* LaLuO3 [Pnma], Hf_Lu center, 1 in 8: r²SCAN net spin moment of the cell 1 μB, largest spin moment on one atom 0.205 μB
* Mg3BN3 (110) surface [P4/mmm], 6.5 Å film: HSE electron affinity 2.78 eV
* Ca2Pt2In (100) surface [C2/c], 4.8 Å film: MACE-MPA-0 (machine-learned potential) surface energy 0.82 J/m²
* MgV2O6 [C2/m], Br_O center (2-fold site), 1 in 36: GGA-PBEsol net spin moment of the cell 1 μB, largest spin moment on one atom 0.585 μB
* CdAl4As4S [Cm]: HSE onset of strong absorption (10 per μm) 3.546 eV, reflectance at 589 nm 24.42 %, refractive index at 589 nm 2.954, extinction coefficient at 589 nm 0.000, refractive index at 193 nm 1.864, extinction coefficient at 193 nm 2.611
* MgLaCuGa [F-43m], neutral v_Ga center, 32-atom cell: HSE density of states within about 0.4 eV of the Fermi level 0.384 states/eV per atom
* PtAuAgZn [P4mm]: GGA-PBEsol elastic constant C13 147.9 GPa, elastic constant C33 187.4 GPa, elastic constant C44 60.01 GPa, Poisson's ratio (Hill average) 0.372, longitudinal speed of sound in a polycrystal 3.861 km/s, transverse speed of sound in a polycrystal 1.744 km/s
* CsRbAg2HfSe4 [P2], Ta substituting for Hf, 1 in 4: HSE calculated widest gap near the Fermi level 1.841 eV, calculated gap between filled and empty levels 0.590 eV, net spin moment of the cell 1 μB, largest spin moment on one atom 0.565 μB
* TaW3N4 [Pmm2], Sn_W center (site 2 of 3), 1 in 12: MACE-MPA-0 (machine-learned potential) substitution energy 3.81 eV
* Co4NiAl3 (11-20) surface [R3m], 5.2 Å film: r²SCAN (remark: doubtful) surface energy 1.74 J/m²
* Cu2As2ClF9 [P1], far pair: TM (remark: not the ground state; doubtful: the moment doesn't fit the electron count, so bands are partly filled on this k-mesh) net spin moment of the cell 2.95 μB, largest spin moment on one atom 0.745 μB
* Pd9Ni2Te [P4/mmm], neutral Pd_Ni center, 24-atom cell, from the pure elements: r²SCAN (remark: doubtful: the run may have ended in a false, metastable or unconverged electronic or spin state) formation energy -0.31 eV